CoNiAl2 (P4/mmm) was studied in r2SCAN, where its net magnetic moment equals 0.30 μB per atom.
Pd2Pb (Pnma) was studied in r2SCAN, where its net magnetic moment equals 0.00 μB per atom.
ThGeTe (Pnma) was studied in r2SCAN, where its net magnetic moment equals 0.00 μB per atom.
Nb2I7Br (Cm) was studied in r²SCAN+D4, where its net magnetic moment equals 0.00 μB per atom.
cesium telluride (Cs2Te) (Cmcm) was studied in r2SCAN, where its net magnetic moment equals 0.00 μB per atom.
CaY4Ni2Bi (I4/mcm) was studied in r2SCAN, where its net magnetic moment equals 0.00 μB per atom.
Within PBEsol, NaLaReH7 (P-421m) is found to have a net magnetic moment of 0.00 μB per atom.
Within r2SCAN, Cr2NiP (I-4) is found to have a net magnetic moment of 0.00 μB per atom.
Within r2SCAN, Ba2Pd6Zn11 (R-3m) is found to have a net magnetic moment of 0.00 μB per atom.
La2TeF4 (R-3m) was studied in r²SCAN+rVV10, where its net magnetic moment equals 0.00 μB per atom.
Within r2SCAN, TaW5BeGe (Pmm2) is found to have a net magnetic moment of 0.00 μB per atom.
Within r²SCAN+U, LiCrVO4F (P-1) is found to have a net magnetic moment of 0.00 μB per atom.
TlNiCl3 (P63/mmc) was studied in r²SCAN+rVV10, where its net magnetic moment equals 0.00 μB per atom.
Within r2SCAN, SrCo3O6 (C2/m) (remark: the magnetic order is undecided) is found to have a net magnetic moment of 0.00 μB per atom.
CsTlO2 (Pbca) was studied in r²SCAN+rVV10, where its net magnetic moment equals 0.00 μB per atom.
GdRu4Sn6 (I-42m) was studied in r2SCAN, where its net magnetic moment equals 0.65 μB per atom.
ScMn3FeIr5 (I41md) was studied in r2SCAN, where its net magnetic moment equals 0.04 μB per atom.
Within r2SCAN, Li2PtPb (R3m) is found to have a net magnetic moment of 0.00 μB per atom.
Eu4Cr2N5H3 (Pmmm) was studied in r2SCAN, where its net magnetic moment equals 2.14 μB per atom.
TlCuCdTe2 (I-4m2) was studied in r²SCAN+rVV10, where its net magnetic moment equals 0.00 μB per atom.
Within r2SCAN, Ba2Mn2SnAs4 (P-4m2) is found to have a net magnetic moment of 0.00 μB per atom.
NaPbCu2F7 (Cc) was studied in r2SCAN, where its net magnetic moment equals 0.00 μB per atom.
Ba2GdWO6 (Fm-3m) was studied in r2SCAN, where its net magnetic moment equals 0.80 μB per atom.
Within r2SCAN, Tl2Cd2Te3 (P-4m2) is found to have a net magnetic moment of 0.00 μB per atom.